Computed values

ZnTeO4, freestanding sheet, at the lattice parameters of ZnWO4 / PBE / ionization potential 7.89 eV